RbClF2 (space group #194) was studied in DFT-r2SCAN, where its energy above hull equals 19 meV/atom, its cohesive energy equals 2.76 eV/atom and its density equals 2.55 g/cm³.
Cd5As3O12Cl (space group #176) was studied in DFT-r2SCAN, where its nearest neighbours (As–O) equals 1.67 Å, its nearest neighbours (Cd–O) equals 2.23 Å and its nearest neighbours (Cd–Cl) equals 2.62 Å.
Within r²SCAN+rVV10, C19H11BrN2O3 (space group #2) is found to have a volume of 11.1 Å³ per atom.
TaNiSr2O6 (space group #87) was studied in DFT-HSE06, where its sizes of the largest moments within atomic spheres (Ni) equals 0.90 μB.